## NbHfBa2O6 (#225)
HSE03 results
calculated band gap: 0.00 eV

## Pd2TiZr, thin (110)-oriented layer, approximately 13 Å thick, indexed in the ordered unit cell, with Ni on the outermost Pd sites
HISS results
calculated band gap: 0.00 eV

## MoV8(100) surface (#139), 4.5 Å thick film
HISS results
calculated band gap: 0.00 eV

## Ca3Sr2Ba4(010) surface (#12), 7.0 Å thick film
GGA-PBEsol results
calculated band gap: 0.00 eV

## FeBi2 (I4/mcm), (101) surface, 6.5 Å film
HSE results
calculated band gap: 0.00 eV

## Sn2Ni2ScLa(10-10) surface (#164), 15.3 Å thick film
HSE results
calculated band gap: 0.00 eV

## ZnAuMgBa(11-20) surface (#160), 9.4 Å thick film
HSE12s+SOC results
calculated band gap: 0.00 eV

## ZrHf3Mg3(0001) surface (#176), 9.9 Å thick film
GGA-PBEsol results
calculated band gap: 0.00 eV

## GaB4As5(100) surface (#44), 5.2 Å thick film
GGA-PBEsol results
calculated band gap: 0.00 eV

## Nb3HfC2N2(010) surface (#8), 7.7 Å thick film
GGA-PBEsol results
calculated band gap: 0.00 eV

## Sc6In2O (Fm-3m), (111) surface, 15.4 Å film
HSE results
calculated band gap: 0.00 eV

## Ba2ZnSn (P21/m), (010) surface, 14.4 Å film
HSE results
remark: doubtful: the gap is so narrow that the bands may be crossed or inverted
calculated band gap: 0.12 eV

## AgYSrSTe2(010) surface (#63), 21.4 Å thick film
GGA-PBEsol results
calculated band gap: 0.82 eV

## SnS2 (R-3m), sheet, 1 layer
HSE12s results
calculated band gap: 2.52 eV
experiment: SnS2 (P-3m1): band gap = 2.27 eV (monolayer)

## Zn2PdBa (#63)
r2SCAN+SOC results
calculated band gap: 0.00 eV

## NiIr2Ge4, thin (001)-oriented layer, approximately 11 Å thick, indexed in the ordered unit cell, with Pt on the outermost Ir sites
HISS results
calculated band gap: 0.00 eV